| Compound | Case | Theory | Remark | Result |
|---|---|---|---|---|
| a-Al2O3 (7.2 OH/nm²) | bis(cyclopentadienyl)dimethylhafnium adsorbed, 1.11 nm² periodic slab model | transition-state theory on r2SCAN+rVV10 | not checked against measurements; includes a surface proton's move; one patch of a glass that a learned potential made; the slab has a lower form | Arrhenius activation energy of molecular desorption (250 °C) 0.87 eV; log10 of the prefactor of molecular desorption in s⁻¹ (250 °C) 19.8; log10 of the rate constant of molecular desorption in s⁻¹ (150 °C) 9.3; log10 of the rate constant of molecular desorption in s⁻¹ (250 °C) 11.3; log10 of the rate constant of molecular desorption in s⁻¹ (350 °C) 12.7 |
| bare tungsten(110) | tris(tert-butoxy)(hydroxy)silane adsorbed, 1.13 nm² periodic slab model | transition-state theory on rev-vdW-DF2//r2SCAN+rVV10 | this method missed its lab check on desorption; crowded by its periodic images; the adsorbed molecule has a nearly broken bond | Arrhenius activation energy of molecular desorption (250 °C) 1.61 eV; log10 of the rate constant of molecular desorption in s⁻¹ (150 °C) 1.8; log10 of the rate constant of molecular desorption in s⁻¹ (250 °C) 5.5; log10 of the rate constant of molecular desorption in s⁻¹ (350 °C) 7.9; log10 of the rate constant of molecular desorption in s⁻¹ (450 °C) 9.7 |